Crystal  Space group  Theory  Result
Bi<sub>2</sub>Sr<sub>6</sub>AsP  P2<sub>1</sub>/c, monoclinic  HSE06  theoretical band gap 1.13 eV
TaCu<sub>2</sub>RbSe<sub>4</sub>  Ama2, orthorhombic  r2SCAN+rVV10  B/G ratio 2.16; longitudinal wave velocity 2.74 km/s; shear wave velocity 1.46 km/s; average speed of sound 1.64 km/s; θ<sub>Debye</sub> 164 K; lower limit of lattice thermal conductivity 0.36 W/(m·K)
MnH2C6O4S  No. 15  r2SCAN+rVV10 shifted to the HSE06 gap  static index of refraction (electronic only) 1.81; electronic contribution to the dielectric constant 3.29; index of refraction n for 589 nm light 1.86; birefringence Δn at long wavelengths 0.393; birefringence at 589 nm 0.443; Abbe no. 22
CrInTeO<sub>6</sub>  P-31c, trigonal  r2SCAN+U  Θ<sub>CW</sub> -33 K
Ga<sub>2</sub>ZnLa<sub>2</sub>  C2/m, monoclinic  r2SCAN  DOS(E<sub>F</sub>) 0.55 per eV per atom
SnCrMg<sub>14</sub>  Amm2, orthorhombic  r2SCAN  DOS(E<sub>F</sub>) 0.39 per eV per atom
Sn<sub>3</sub>Pd<sub>2</sub>NiSc<sub>3</sub>  P-62m, hexagonal  r2SCAN  worst-axis ρ<sub>0λ</sub> 110 ×10⁻¹⁶ Ω m²
C<sub>12</sub>H<sub>26</sub>O<sub>2</sub>  P2<sub>1</sub>/c, monoclinic  r2SCAN+rVV10  zz component of the O electric-field-gradient tensor in its principal axis system -16.7 ×10²¹ V/m²; asymmetry parameter of the electric field gradient at O 0.84; magnitude of C<sub>Q</sub>(O) 10.3 MHz; highest-frequency O NQR line 2.81 MHz